Ta(Hf) in HfZrO₄ [Pc] (polar orthorhombic phase, Hf and Zr in alternate (001) planes, charge -1, spin 1, about C1 symmetry, nucleus: O with 1 Hf at 2.02 Å, 1 Zr at 2.08 Å and 1 Ta at 2.17 Å, 2.17 Å from the atom with the most spin) was studied in r2SCAN on HSE06 geometries, where its e²qQ/h for ¹⁷O equals 1.70 MHz and its Voronoi spin population of the atom equals 0.065 electrons.